First-principles data

According to HSE06, Cl incorporated on the Te sublattice (Cl_{Te}) in hexagonal molybdenum ditelluride (remark: this charge state isn't settled) has a minimum Cl–Mo interatomic distance in charge state -1 of 2.42 Å and a displacement of Cl from the lattice site in charge state -1 of 0.18 Å.
According to HSE06, Cl on Se's site in 2H-MoSe2 in P63/mmc has a minimum Cl–Mo interatomic distance in charge state 0 of 2.46 Å, a displacement of Cl from the lattice site in charge state 0 of 0.07 Å, a minimum Cl–Mo interatomic distance in charge state -1 of 2.53 Å and a displacement of Cl from the lattice site in charge state -1 of 0.03 Å.
According to HSE06, Cl incorporated on the S sublattice (Cl_{S}) in 3R-molybdenum disulfide (Wyckoff 3a site, 3-fold coordinated by Mo, mean neighbour distance 2.40 Å) has a minimum Cl–Mo interatomic distance in charge state 0 of 2.46 Å, a displacement of Cl from the lattice site in charge state 0 of 0.18 Å, a minimum Cl–Mo interatomic distance in charge state -1 of 2.56 Å and a displacement of Cl from the lattice site in charge state -1 of 0.16 Å.